First-principles data

Ca2SnTe3 (P-3m1), (11-20) surface, 13.4 Å film; HISS; calculated direct band gap: 1.957 eV
HfSeH2 (R-3m), sheet, 3 layers; PBEsol; calculated direct band gap: 0.833 eV
(100)-oriented tetragonal CsAgCl2 surface, 7.4 Å film; HSE06; calculated direct band gap: 4.152 eV
Y2O3, film with its surfaces parallel to the (001) planes, about 13 Å thick; HISS; calculated direct band gap: 4.070 eV